Computed values

Within HISS+SOC, tetragonal CsKNaLuF₆ (space group I-4) (remark: doubtful: the cell and its end members may not have kept one structure) is found to have a K₂NaLuF₆–Cs₂NaLuF₆ mixing energy (I4/m endmembers as reference) of 9.708 meV per atom.